(11-20) rhombohedral InAgSeTe surface (R3m), 8.9 Å film; HSE06; ionization energy 5.61 eV
trigonal Al2Mg2S2Se3 (P-3m1), nanosheet, 1 layer; r²SCAN+rVV10; ionization energy 5.05 eV
(100) tetragonal MoCs2OF5 surface (I4mm), 12.9 Å film; LDA; ionization energy 4.05 eV
MgCaF4, (001) thin film, about 8 Å thick (on the ordered crystal's own axes); PBEsol; ionization energy 7.53 eV